| Crystal | Space group | Method | Remark | Energy of formation [eV per atom] |
|---|---|---|---|---|
| In4Al2PBi5 | P3m1 | PET-OMAD-S (machine-learned potential) | - | 0.1 |
| Hf2ZrMoC4 | Pmmm | HSE06 | doubtful: it includes the strain energy of another functional's geometry | -0.7 |
| Mo4N3 | I4/mmm | HSE06 | - | -0.1 |
| Zr2VAuN | P4/mmm | HSE06 | doubtful: it includes the strain energy of another functional's geometry | -1.0 |
| BaIn2P2 | R-3m | r2SCAN | - | -0.8 |
| Ta8NiSi3 | P422 | MACE-MPA-0 (machine-learned potential) | - | -0.5 |
| Ta3WN4 | P-6m2 | RPA@r2SCAN | - | -1.0 |
| Mg3Ag2Zn | Cmmm | PET-OMat-S (machine-learned potential) | - | -0.2 |
| Ga5B3P8 | R3m | PBEsol | - | -0.2 |
| NaIr3B | P6/mmm | mBEEF | - | 0.1 |
| Hg4SSe2Te | I-42m | rVV10 | doubtful: it includes the strain energy of another functional's geometry | -0.1 |
| SrNb2Si2C | P4/mmm | MACE-MPA-0 (machine-learned potential) | - | -0.5 |
| Au4Ge4Bi3Sb | P3m1 | HSE06 | - | 0.1 |
| Cu6TeSe6 | R-3m | HSE06 | - | -0.1 |
| BaCdF4 | Cmc2_1 | vdW-DF3-opt2 | doubtful: it includes the strain energy of another functional's geometry | -3.1 |
| LaGa3Al4 | P4/mmm | PET-OMat-S (machine-learned potential) | - | -0.2 |
| LiZrRuBi | F-43m | r2SCAN | - | -0.4 |
| ScRh2Ni | P4/mmm | BEEF-vdW | - | -0.6 |
| HfTiAgCu | P4mm | LDA | - | -0.1 |
| In4BAs4Sb | R3m | SevenNet-0 (machine-learned potential) | - | 0.1 |
| LaAu5 | F-43m | r2SCAN | - | -0.5 |
| RbSnAlF6 | P1 | HSE06 | doubtful: it includes the strain energy of another functional's geometry | -3.1 |
| AlGaS5 | I-4 | r2SCAN | - | -0.6 |
| MgTi2Cu3 | P4/mmm | SOGGA | - | 0.0 |